First-principles data

Task: estimate the DFT-HSE06 result for the C_i-C_i associate in 4H-SiC (4H polytype, charge +1, spin 1/2, about Cs symmetry, nucleus: C with 1 C at 1.39 Å and 3 Si at 1.88 to 1.89 Å, 1.39 Å from the atom with the most spin).
Answer: principal ¹³C hyperfine coupling constant of smallest magnitude -10.1 MHz, principal ¹³C hyperfine coupling constant of intermediate magnitude -11.3 MHz, ¹³C hyperfine tensor eigenvalue with the largest absolute value 22.6 MHz and part of the ¹³C hyperfine constant a_iso due to core-electron spin polarization -12.1 MHz

Q: What does DFT-HSE06 give for a vacancy of C next to a vacancy of C in C in Fd-3m (charge +1, spin 1/2, about Cs symmetry, nucleus: C with 3 C at 1.49 to 1.50 Å, 3.07 Å from the atom with the most spin, mean of 2 alike) (remark: may be spin-contaminated)?
A: The principal ¹³C hyperfine coupling constant of smallest magnitude is 69.6 MHz, the principal ¹³C hyperfine coupling constant of intermediate magnitude is 70.7 MHz, the ¹³C hyperfine tensor eigenvalue with the largest absolute value is 155 MHz and the part of the ¹³C hyperfine constant a_iso due to core-electron spin polarization is -31.9 MHz.